Simulation summary

* zinc-blende InN, Se dopant on a N site, 1 in 16: r²SCAN (remark: doubtful) energy of substitution -0.07 eV
* BeAg2SnS4 (space group I-42m), Si dopant on a Sn site, 1 in 4: r2SCAN+D3(BJ)+SOC (remark: doubtful: it includes the strain energy of another functional's geometry) energy of substitution -0.62 eV
* Zr2GaN (space group P63/mmc), Nb dopant on a Zr site, 1 in 16: HSE06 (remark: doubtful) energy of substitution 0.93 eV
* Ta3Nb4 (space group I4/mmm), Zr dopant on a Ta site (site 1 of 2), 1 in 15: PET-OMat-S (machine-learned potential) energy of substitution 0.33 eV
* HfS3 (space group P21/m), Ti dopant on a Hf site, 1 in 8: r2SCAN+D3(BJ) energy of substitution 1.05 eV
* Zr2Pt2GaAl (space group P-6m2), Si substituting for Ga, 1 in 6: r2SCAN+rVV10+SOC (remark: doubtful: it includes the strain energy of another functional's geometry) energy of substitution -0.10 eV
* Sr4Zn (space group Pm-3m), Al dopant on a Zn site, 1 in 8: BEEF-vdW energy of substitution 0.56 eV
* NbRu2Pt (space group P4/mmm), Mo dopant on a Nb site, 1 in 8: PET-MAD-S 1.6 (machine-learned potential) energy of substitution 1.16 eV
* CaPdF4 (space group I4/mcm), Sc dopant on a Ca site, 1 in 4: PET-OMat-S (machine-learned potential) energy of substitution -0.40 eV
* CsHS (space group I4/m), Sb dopant on a S site, 1 in 8: HSE06 (remark: doubtful: it includes the strain energy of another functional's geometry) energy of substitution 3.03 eV
* GdCo9Si2 (space group I41/amd), Pd substituting for Co (12-fold site), 1 in 18: r²SCAN (remark: doubtful: it includes the strain energy of another functional's geometry) energy of substitution -0.54 eV
* NbS (space group P3m1), Re dopant on a Nb site, 1 in 18: MACE-MPA-0 (machine-learned potential) (remark: doubtful) energy of substitution 2.47 eV